DFT results

reaction Rh(hfac)(CO)2* → Rh(CO)2* + hfac* on Rh(211) precovered with 1.1 hfac per nm², 1.78 nm² cell, hfac: hexafluoroacetylacetonate
functional: RPBE//rev-vdW-DF2
remark: DFT didn't follow the whole path
apparent activation energy relative to the gas-phase reactant: 1.08 eV

Mg diffusion in Ir (bulk)
functional: RPBE
remark: the same calculation in r2SCAN missed its lab check
activation energy for migration of the Mg–vacancy pair on Ir sites: 2.46 eV

interstitially incorporated V in amorphous Ru₃₇Ta₃₇N₂₆, atom relaxed after insertion at the largest voids, unweighted mean over sites
functional: PBEsol on r2SCAN geometries
remark: the same calculation in r2SCAN missed its lab check; a learned potential made the glass; single hops understate the barrier to diffusion
migration barrier of the lowest-energy single hop, relative to its starting site: 1.60 eV
saddle-point solution energy of the lowest-barrier hop vs. bulk V: 1.25 eV

non-crystalline Ga-Zn oxide of metal composition Ga:Zn = 5:1, O atom (of a hydroxyl; neighbours Ga at 1.92 Å (which has 4 O), Ga at 1.95 Å (5 O); H at 0.993 Å; 0.99 Å from the defect) at interstitial H (charge +1; as a hydroxyl; nearest metals Ga at 2.3 Å, Ga at 2.4 Å, Ga at 2.7 Å, Ga at 2.9 Å and Ga at 3.0 Å)
functional: r2SCAN with half a core hole
remark: such values missed their lab check; a learned potential made the glass
shift in the O K-edge absorption threshold with respect to the same atom without the defect: 1.68 eV
shift of the intensity-weighted mean energy of the O K-edge absorption vs. the same atom with the defect absent: 1.38 eV

slab of hexagonal wurtzite AlN(0001) in contact on both sides with the (0001) surface of short-circuited ruthenium electrodes, 16 cation planes thick, hcp Ru strained to fit the film, abrupt single-domain model, planes counted from the interface that the polarization points away from
functional: r2SCAN+rVV10
remark: not checked against measurements
DOS(EF) of cation plane 7: 8.8e-09 per eV per cation
DOS(EF) of cation plane 8: 2.7e-09 per eV per cation
DOS(EF) of cation plane 9: 1.3e-08 per eV per cation
DOS(EF) of cation plane 10: 6.1e-08 per eV per cation
DOS(EF) of cation plane 11: 5.8e-07 per eV per cation
DOS(EF) of cation plane 12: 5.8e-06 per eV per cation

first transition state in the aqueous cleavage of the Si-O bond of Si(CH3)2(OH)-OH (a cluster model of a low-k organosilicate) by OH⁻, 3 further explicit waters, etchant at 1 mol/L, associative path; at this point: Si-O forms
functional: ωB97M-V/SMD//B3LYP-D4
Wiberg bond order (WBO) of the silicon–oxygen bond to the leaving group: 0.72
central Si atomic charge (IAO): 1.69 e
IAO atomic charge on the departing O atom: -0.92 e
WBI of the forming Si–O bond: 0.19

(001) tetragonal O₂Si surface in P4₁2₁2, α-cristobalite structure, 20.7 Å slab, cut between atomic planes 0.79 Å apart, with O outermost on both sides, reconstructed in a cell of 4.97 × 9.94 Å, for the Si atom 1.23 Å below the outermost atom
functional: DFT-r2SCAN
remark: may depend on the slab's thickness; the slab may have begun to change phase, so it may depend on the thickness
q_Bader: 3.23 e
d_min(Si-O): 1.594 Å

cubic W in Pm3̄n, gold impurity atoms dissolved
functional: PBEsol on r2SCAN geometries
remark: the same calculation in r2SCAN missed its lab check on differences between solutes
equilibrium activation energy for diffusion by the vacancy mechanism, relative to its most stable site: 6.66 eV

cubic Si in Fd3̄m, calcium interstitial at the extrinsic Frank partial, Burgers vector 1/3⟨111⟩, line along ⟨110⟩, fault plane (111), core structure: 5/7 ring, with every atom fourfold, one defect per 15.4 Å of line
functional: DFT-r2SCAN
remark: not checked against measurements
ε(+2/+1) − E_VBM,bulk at the core: 0.29 eV
+2/+1 charge-state transition energy in the bulk crystal, away from the dislocation, referenced to the bulk valence band edge: 0.57 eV

reaction Ru(chd)(CO)3* → Ru(cyclo[CH2CHCHCHCHCH])(CO)3* + H* on Al/Ru-terminated RuAl(110), chd: 1,3-cyclohexadiene
functional: harmonic transition-state theory on rev-vdW-DF2
remark: this method missed its lab check on barriers; a ligand is bound by another atom than usual; the barrier may be far too high, as the path may not begin at the reactant's lowest pose
log10 of the reverse rate constant in s⁻¹ at 300 °C, per site at unit coverages: -4.0

amorphous-phase Ga₂O₃, O atom (bonded to 3 Ga; 3.57 Å from the defect) at an O vacancy holding one H (charge -1; as H on metal; the missing O was bonded to 3 Ga; nearest metals Ga at 2.0 Å, Ga at 2.0 Å, Ga at 2.6 Å, Ga at 2.7 Å and Ga at 3.0 Å)
functional: DFT-r2SCAN
remark: such values missed their lab check; a learned potential made the glass; metals trap two of the electrons
¹⁷O quadrupole coupling C_Q (eQV_zz/h): 5.23 MHz
electric field gradient asymmetry parameter: 0.15

amorphous In-Zn oxide (In:Zn = 2:1), O atom (of a hydroxyl; neighbours In at 2.13 Å (which has 5 O), Zn at 2.25 Å (4 O), In at 2.28 Å (6 O); H at 1.018 Å; 1.02 Å from the defect) at interstitial H (charge +1; as a hydroxyl; nearest metals In at 2.5 Å, In at 2.6 Å, Zn at 2.7 Å, In at 2.8 Å and Zn at 2.9 Å)
functional: DFT-r2SCAN
remark: not checked against measurements; a learned potential made the glass; without the cell's charged background, about 0.2 eV higher per unit of positive charge; with the core hole its sign may differ
O 1s binding energy shift in the initial-state approximation, relative to the O mean in the pristine film: 0.87 eV
ΔEB(O 1s, initial state) with respect to the same site in the defect-free cell: 1.03 eV

gaseous In(NH2)(NHtBu)2, name: amidobis(tert-butylamido)indium
functional: ωB97X-D3(BJ)
zero-point vibrational energy (ZPVE): 8.217 eV

the reaction Al(CH3CH(CH2)CH3)(iPr-amd)* → Al(CH3CH(CH2)CH3)* + iPr-amd* on Al/Cu-terminated θ-CuAl2(101), iPr-amd: N,N'-diisopropylacetamidinate
functional: RPBE//rev-vdW-DF2
remark: this method puts whole depositions too far uphill
reaction energy with each species adsorbed separately: 0.20 eV

the gas-phase dissociative electron attachment e⁻ + AsMe2(tBu) → AsMe(tBu)⁻ + CH3
functional: B2GP-PLYP-D3(BJ)//ωB97X-D3(BJ)
remark: not checked against measurements
thermodynamic threshold energy at 0 K: 1.89 eV

wurtzite AlN in P63mc, Tc on Al's site, charge -2, spin 2, about Cs symmetry, nucleus: Tc with 4 N at 2.13 to 2.28 Å, part of the defect and with the most spin
functional: DD-PBE0 on HSE06 geometries
spin-up minus spin-down electron count in the atom's Voronoi cell: 2.922 electrons

diamond (110) face with all other surface sites capped by H atoms, reaction H(g) + F* → HF(g) (abstraction by a radical) at a surface C atom, H bonded to a neighbouring C, A = 1.07 nm² per cell
functional: HSE06-D3(BJ)//r2SCAN+rVV10
remark: r2SCAN+rVV10 missed its lab check on barriers
activation energy from the adsorbed state: 0.89 eV
ΔE‡ measured from the infinitely separated reactants: 0.87 eV
reverse activation barrier measured from the adsorbed final state: 2.08 eV
maximum uphill energy along the full pathway through desorption, from any state to any later one: 0.89 eV

gas-phase conversion of SiBrI₃ to SiI₄ via protonolysis by HI with release of HBr
functional: PW6B95-D3(BJ)//ωB97X-D3(BJ)
enthalpy change of the reaction at 298 K: 6.9 kJ/mol

amorphous In-Ga-Zn oxide (In:Ga:Zn = 1:3:6), Zn atom (bonded to 5 O; 3.44 Å from the defect) at interstitial H (charge -1; as H on metal; nearest metals Zn at 1.6 Å, In at 2.2 Å, Zn at 2.6 Å, Ga at 2.7 Å and Ga at 3.1 Å)
functional: DFT-r2SCAN
remark: such values missed their lab check; a learned potential made the glass; usually not the lowest form at this charge; includes a lasting rearrangement of the glass
⁶⁷Zn NMR quadrupolar coupling parameter C_Q: 12.4 MHz
electric field gradient asymmetry parameter: 0.24

orthorhombic SiTi in Pnma, Ir interstitial migration, b < c < a
functional: optB86b-vdW on r2SCAN geometries
remark: not checked against measurements
energy barrier for migration parallel to [010]: 1.54 eV
barrier to long-range 3D migration: 1.57 eV
transition-state solution energy of Ir, highest saddle, vs. elemental bulk Ir: 4.64 eV

atomic S adsorbed on ferromagnetic Co(0001), 2.1 sulfur atoms per square nanometre, energetically most favourable site
functional: rev-vdW-DF2
lowest of the three vibrational frequencies of S (host atoms fixed): 188 cm-1
wavenumber ν̃ of the second highest of three localised sulfur vibrations in a static lattice: 191 cm-1
S local vibrational mode (LVM) frequency, highest of three, host frozen: 335 cm-1

the product complex of the gas-phase protolysis Mo(OH)F5 + H2O → Mo(OH)2F4 + HF, singlet
functional: PBE0-D3(BJ)//ωB97X-D3(BJ)
remark: not checked against measurements
298 K enthalpy referenced to the isolated reactants: -33.0 kJ/mol

ZrSiO4 in I41/amd, F on O's site next to a vacancy of Zr, charge 0, spin 1/2, about C1 symmetry, nucleus: F with 1 Si at 1.62 Å and 1 Zr at 2.48 Å, part of the defect, 3.17 Å from the atom with the most spin
functional: DFT-HSE06
remark: this charge is never the stable one
spin-up minus spin-down electron count in the atom's Voronoi cell: 0.001 electrons

vitreous TeO₂, reaction Te-O + HF → Te-F + H-O of one molecule with one Te-O bond, at one 1.84 Å bond picked for a low transition state and for a low product, with the attacked Te bonded to 3 O, and the leaving O to 1 Te
functional: r2SCAN on r2SCAN+rVV10 geometries
remark: the same calculation in r2SCAN+rVV10 missed its lab check on reaction energies; a learned potential made the glass; the molecule splits at another bond first; the attacked bond doesn't fully break
energy of reaction from the separated gas molecule and glass, negative when energetically favored: -1.01 eV